DFT results

At the r²SCAN level, GaP in F-43m (in tension along [100], other stresses relaxed) shows a separation of the gallium–phosphorus neighbours most extended by the load at 27.5% applied tensile strain of 2.536 Å, a separation of the gallium–phosphorus neighbours most extended by the load at 30% applied tensile strain of 2.556 Å, a separation of the gallium–phosphorus neighbours most extended by the load at 32.5% applied tensile strain of 2.575 Å, a separation of the gallium–phosphorus neighbours most extended by the load at 35% applied tensile strain of 2.593 Å and a separation of the gallium–phosphorus neighbours most extended by the load at 37.5% applied tensile strain of 2.608 Å.